{"compound": "Ta16AgAu", "space_group": "C2/m", "method": "PET-MAD-S 1.6 (machine-learned potential)", "cell volume per atom [Å3/atom]": 18}
{"compound": "TiSi3TaC5", "space_group": "P3m1", "method": "GAM", "formation energy [eV/atom]": 0.2}
{"compound": "K2ZnSe2", "space_group": "Ibam", "method": "PBEsol", "bulk elastic modulus [GPa]": 24}
{"compound": "Lu4Co2NiZn", "space_group": "R-3m", "method": "HSE06", "bulk elastic modulus [GPa]": 95}
{"compound": "In3Ga5P6As2", "space_group": "R3m", "method": "TASK", "computed E_gap [eV]": 1.1}
{"compound": "In2W3O12", "space_group": "Pbcn", "system": "+3% biaxial strain in the (001) plane", "method": "HSE06", "computed E_gap [eV]": 6.0}
{"compound": "MoMnAs", "space_group": "P-43m", "method": "r²SCAN", "formation energy [eV/atom]": 0.2}
{"compound": "SrMoAsO2", "space_group": "P4/mmm", "method": "SOGGA", "DOS within ~0.2 eV of EF [states/eV per atom]": 0.350}
{"compound": "Cu2Ni", "space_group": "P-3m1", "method": "r2SCAN+rVV10", "DOS within ~0.2 eV of EF [states/eV per atom]": 0.560, "Fermi velocity averaged over the Fermi surface [10⁵ m/s]": 5.038}
{"compound": "UPdGe", "space_group": "P-62m", "method": "SevenNet-0 (machine-learned potential)", "formation energy [eV/atom]": -0.4}
{"compound": "Ga4As3Bi", "space_group": "P-43m", "system": "shear strain of +1.5% between the [001] and [110] directions", "method": "LDA", "remark": "doubtful: the k-mesh, or the interpolation on it, may be too coarse", "ΔE vs. the undeformed cell [meV per atom]": 0.618, "τ_shear [GPa]": 0.604}
{"compound": "Ga2SiSe", "space_group": "I-42d", "system": "shear strain of +4.5% between the [100] and [001] directions", "method": "PBEsol+D3", "median energy of optical excitations [eV]": 3.366, "ΔE vs. the undeformed cell [meV per atom]": 6.267, "τ_shear [GPa]": 1.950}
{"compound": "In4SiO8", "space_group": "C2/m", "system": "pressure: 4 GPa", "method": "PBEsol", "electron band mass [m_e]": 0.22}
{"compound": "Pt2RuAl4", "space_group": "R3m", "method": "PBEsol", "remark": "doubtful: the average over energy may be far from the value at the Fermi level itself, and can even change the other way", "DOS within ~0.2 eV of EF [states/eV per atom]": 0.580}
{"compound": "C6H8B2Te4", "space_group": "P-1", "method": "rVV10", "harmonic average of the effective mass of holes over crystal directions [m_e]": 1.121}
{"compound": "AuAg", "space_group": "Pm-3m", "method": "HSEsol", "DOS within ~0.2 eV of EF [states/eV per atom]": 0.236, "Fermi velocity averaged over the Fermi surface [10⁵ m/s]": 15.68}